Computed values

With PBE0-D3(BJ)//ωB97X-D3(BJ), we obtain for the dissociative attachment process e + SbHCl → H⁻ + SbCl in the gas phase (remark: not checked against measurements) a thermochemical threshold E_th(0 K) of 1.87 eV. Calculations on dissociative electron attachment to gas-phase VOBr yielding VBr⁻ + O with PBE0-D3(BJ)//ωB97X-D3(BJ) (remark: not checked against measurements; a ground state's spin is unsure) yield a thermochemical threshold E_th(0 K) of 5.20 eV. With r2SCAN-D4//ωB97X-D3(BJ), we obtain for the gas-phase dissociative ionization e⁻ + Zr(NH2)3 → Zr(NH2)2⁺ + NH2 + 2 e⁻ (remark: not checked against measurements) a thermochemical threshold E_th(0 K) of 10.32 eV. With ωB97M-V//ωB97X-D3(BJ), we obtain for the gas-phase dissociative ionization e⁻ + SiMe(OEt) → SiMe + OEt⁺ (rearranged) + 2 e⁻ (remark: not checked against measurements) a thermochemical threshold E_th(0 K) of 10.99 eV. With ωB97M-V//ωB97X-D3(BJ), we obtain for the gas-phase dissociative electron attachment e⁻ + SiMe2(OSiMe3)2 → CH3Si(O)(CH3)OSi(CH3)3 + SiMe3⁻ (parent molecule: octamethyltrisiloxane) (remark: not checked against measurements) a thermochemical threshold E_th(0 K) of 5.05 eV. With PBE0-D3(BJ)//ωB97X-D3(BJ), we obtain for the gas-phase ion-pair formation e⁻ + Ir(dmae) → Ir⁻ + dmae⁺ (rearranged) + e⁻ (dmae: 2-dimethylaminoethoxo) (remark: not checked against measurements) a thermochemical threshold E_th(0 K) of 6.77 eV. With PBE0-D3(BJ)//ωB97X-D3(BJ), we obtain for the electron-induced dipolar dissociation of gaseous CHCl into H⁻ and CCl⁺ (remark: not checked against measurements; a ground state's spin is unsure) a thermochemical threshold E_th(0 K) of 11.71 eV. Calculations on the gas-phase dissociative electron attachment e⁻ + InCl2(OH) → InCl2 + OH⁻ with r2SCAN-D4//ωB97X-D3(BJ) (remark: not checked against measurements) yield a thermochemical threshold E_th(0 K) of 1.71 eV. With B2GP-PLYP-D3(BJ)//ωB97X-D3(BJ), we obtain for dissociative electron attachment to gas-phase InO yielding O⁻ and In (remark: not checked against measurements) a thermochemical threshold E_th(0 K) of 1.91 eV. With PBE0-D3(BJ)//ωB97X-D3(BJ), we obtain for the gas-phase electron-impact dissociative ionization e + SF₃Cl → SF₂Cl⁺ + F + 2e (remark: not checked against measurements) a thermochemical threshold E_th(0 K) of 11.82 eV. With CCSD(T)//ωB97X-D3(BJ), we obtain for the gas-phase dissociative ionization e⁻ + ZnMe(OSiH3) → Zn(OSiH3) + CH3⁺ + 2 e⁻ (remark: not checked against measurements) a thermochemical threshold E_th(0 K) of 13.16 eV. Calculations on the gas-phase dissociative electron attachment e⁻ + Ti(OEt)3 → Ti(OEt)2⁻ + OEt with ωB97M-V//ωB97X-D3(BJ) (remark: not checked against measurements; a structure keeps a stray imaginary mode) yield a thermochemical threshold E_th(0 K) of 3.93 eV. With r2SCAN-D4//ωB97X-D3(BJ), we obtain for the gas-phase dissociative electron attachment e⁻ + Ru(CO)2(PMe3) → Ru(CO)2⁻ + PMe3 (remark: not checked against measurements) a thermochemical threshold E_th(0 K) of 0.48 eV. With ωB97M-V//ωB97X-D3(BJ), we obtain for the gas-phase ion-pair formation e⁻ + Al(EtCp)Me2 → Al(EtCp)Me⁺ + CH3⁻ + e⁻ (remark: not checked against measurements) a thermochemical threshold E_th(0 K) of 8.11 eV. Calculations on the gas-phase dissociative electron attachment e⁻ + GeH3(vinyl) → GeH2(vinyl) + H⁻ with r2SCAN-D4//ωB97X-D3(BJ) (remark: not checked against measurements) yield a thermochemical threshold E_th(0 K) of 2.68 eV. Calculations on the gas-phase dissociative ionization e⁻ + GaMe3(PH3) → GaMe3⁺ + PH3 + 2 e⁻ with B2GP-PLYP-D3(BJ)//ωB97X-D3(BJ) (remark: not checked against measurements) yield a thermochemical threshold E_th(0 K) of 8.87 eV. Calculations on the gas-phase dissociative ionization e⁻ + BMe2(NMe2) → BMe2 + NMe2⁺ + 2 e⁻ with ωB97M-V//ωB97X-D3(BJ) (remark: not checked against measurements; a ground state's spin is unsure; the ion is taken intact, though it has a lower isomer) yield a thermochemical threshold E_th(0 K) of 14.13 eV. Calculations on the gas-phase ion-pair formation e⁻ + MoCl(NCMe)2 → MoCl(NCMe)⁻ + MeCN⁺ + e⁻ (NCMe: acetonitrile) with B2GP-PLYP-D3(BJ)//ωB97X-D3(BJ) (remark: not checked against measurements) yield a thermochemical threshold E_th(0 K) of 11.78 eV. With B2GP-PLYP-D3(BJ)//ωB97X-D3(BJ), we obtain for dissociative ionization of gaseous CrO₂(NH₂)₂ to CrO₂(NH₂)⁺ + NH₂ + 2e⁻ by electron impact (remark: not checked against measurements; a structure keeps a stray imaginary mode) a thermochemical threshold E_th(0 K) of 11.95 eV. Calculations on dissociative ionization of gaseous Ir(CO)(PH₃) to Ir(PH₃)⁺ + CO + 2e⁻ by electron impact with B2GP-PLYP-D3(BJ)//ωB97X-D3(BJ) (remark: not checked against measurements) yield a thermochemical threshold E_th(0 K) of 9.99 eV. Calculations on dissociative electron attachment to gas-phase AsS producing As⁻ and S with B2GP-PLYP-D3(BJ)//ωB97X-D3(BJ) (remark: not checked against measurements) yield a thermochemical threshold E_th(0 K) of 3.21 eV. Calculations on dissociative electron attachment to gas-phase CH yielding H⁻ and C with CCSD(T)//ωB97X-D3(BJ) (remark: not checked against measurements) yield a thermochemical threshold E_th(0 K) of 2.70 eV. Calculations on the gas-phase dissociative ionization e⁻ + Ge(CF3) → Ge + CF3⁺ + 2 e⁻ with PBE0-D3(BJ)//ωB97X-D3(BJ) (remark: not checked against measurements; an atom's spin-orbit lowering may be too small) yield a thermochemical threshold E_th(0 K) of 11.56 eV. Calculations on the gas-phase dissociative ionization e⁻ + RuMe2 → RuMe + CH3⁺ + 2 e⁻ with r2SCAN-D4//ωB97X-D3(BJ) (remark: not checked against measurements) yield a thermochemical threshold E_th(0 K) of 12.46 eV.